{"formula": "α-Ga2O3 in space group R-3c with Cl on 1.04% of its O sites, N(Cl) = 6.5×10²⁰ cm⁻³", "case": "periodic array of neutral dopants, at the undoped r2SCAN lattice, no spin-orbit coupling", "xc": "LAK on r2SCAN geometries", "remark": "the same calculation in HSE06 missed its lab check", "height of the Fermi level above the valence band top [eV]": 4.714, "m*_e,opt [mₑ]": 0.378, "unscreened Drude plasma energy [eV]": 1.54}
{"formula": "W-doped MgZnO2 (Pmc2₁) with 3.12% of the Mg sites replaced by W (6.6×10²⁰ cm⁻³)", "case": "ordered alloy, periodic array of neutral dopants, at the undoped r2SCAN lattice, site symmetry m, no spin-orbit coupling", "xc": "DFT-r2SCAN", "remark": "the same calculation in HSE06 missed its lab check; another form is close in energy, and other methods may prefer it", "height of the Fermi level above the valence band top [eV]": 3.408, "blue shift of the absorption edge [eV]": 0.760, "m*_e,opt [mₑ]": 0.481, "unscreened Drude plasma energy [eV]": 1.38}
{"formula": "GaSb (F-43m) with Te on 3.12% of the Sb sites (5.5×10²⁰ cm⁻³)", "case": "periodic array of neutral dopants, at the undoped r2SCAN+rVV10 lattice, no spin-orbit coupling", "xc": "DFT-r2SCAN", "remark": "the same calculation in HSE06 missed its lab check; the sampled k-points may miss some valleys", "height of the Fermi level above the valence band top [eV]": 1.036, "blue shift of the absorption edge [eV]": 0.579, "m*_e,opt [mₑ]": 0.175, "unscreened Drude plasma energy [eV]": 2.08}
{"formula": "InAlP2 (P-4m2) with 3.12% Te substitution for P (6.8×10²⁰ cm⁻³)", "case": "ordered alloy, periodic array of neutral dopants, at the undoped r2SCAN lattice, no spin-orbit coupling", "xc": "LAK on r2SCAN geometries", "remark": "the same calculation in HSE06 missed its lab check; the sampled k-points may miss some valleys", "height of the Fermi level above the valence band top [eV]": 2.541, "m*_e,opt [mₑ]": 0.462, "unscreened Drude plasma energy [eV]": 1.42}
{"formula": "InGaZnO4 (R3m) with Si on 4% of the Zn sites (4.9×10²⁰ cm⁻³)", "case": "crystal with Ga and Zn in separate layers, periodic array of neutral dopants, at the undoped r2SCAN lattice, site symmetry m, no spin-orbit coupling", "xc": "TASK on r2SCAN geometries", "remark": "the same calculation in HSE06 missed its lab check", "height of the Fermi level above the valence band top [eV]": 3.650, "blue shift of the absorption edge [eV]": 0.988, "m*_e,opt [mₑ]": 0.424, "unscreened Drude plasma energy [eV]": 1.79}
{"formula": "ZnO:Mo (P63mc, [Mo] = 2.6×10²¹ cm⁻³, 6.25% of Zn sites)", "case": "periodic array of neutral dopants, at the undoped r2SCAN lattice, site symmetry m, no spin-orbit coupling", "xc": "LAK on r2SCAN geometries", "remark": "the same calculation in HSE06 missed its lab check; another form is close in energy, and other methods may prefer it; the Fermi level is uncertain", "height of the Fermi level above the valence band top [eV]": 3.087, "blue shift of the absorption edge [eV]": 1.838}
{"formula": "MgZnO2:Al (space group Pmc2₁) with Al substituting 12.5% of Zn, [Al_Zn] = 2.6×10²¹ cm⁻³", "case": "ordered alloy, periodic array of neutral dopants, at the undoped r2SCAN lattice, no spin-orbit coupling", "xc": "DFT-r2SCAN", "remark": "the same calculation in HSE06 missed its lab check", "height of the Fermi level above the valence band top [eV]": 4.198, "blue shift of the absorption edge [eV]": 1.566, "m*_e,opt [mₑ]": 0.607, "unscreened Drude plasma energy [eV]": 2.45}
{"formula": "α-Ga2O3 (R-3c) with Zr on 6.25% of the Ga sites (2.6×10²¹ cm⁻³)", "case": "periodic array of neutral dopants, at the undoped r2SCAN lattice, no spin-orbit coupling", "xc": "HSE06 on r2SCAN geometries", "remark": "this method missed its lab check; the Fermi level is uncertain", "height of the Fermi level above the valence band top [eV]": 6.413}